First-principles data

Compound; Case; Functional; Remark; Total cross section for ionization by electron impact at 70 eV [Å²]; Total cross section for ionization by electron impact at 100 eV [Å²]; Total cross section for ionization by electron impact at 200 eV [Å²]; Total cross section for ionization by electron impact at 500 eV [Å²]; Total cross section for ionization by electron impact at 1000 eV [Å²]
gaseous Ir(SiH3)(CO)3; name: tricarbonyl(silyl)iridium; binary-encounter-Bethe (BEB) theory on G0W0 levels//ωB97X-D3(BJ); not checked against measurements; 20.0; 19.6; 16.0; 9.58; 5.87
gaseous TeF; name: tellurium monofluoride; binary-encounter-Bethe (BEB) theory on G0W0 levels//ωB97X-D3(BJ); not checked against measurements; 6.13; 5.86; 4.60; 2.70; 1.64
gaseous AlCl2(SMe); name: dichloro(methanethiolato)aluminium; binary-encounter-Bethe (BEB) theory on G0W0 levels//ωB97X-D3(BJ); not checked against measurements; 16.3; 15.4; 11.7; 6.59; 3.93
gaseous SiF(SH); name: fluoro(sulfanyl)silicon; binary-encounter-Bethe (BEB) theory on G0W0 levels//ωB97X-D3(BJ); not checked against measurements; 8.31; 7.97; 6.24; 3.64; 2.20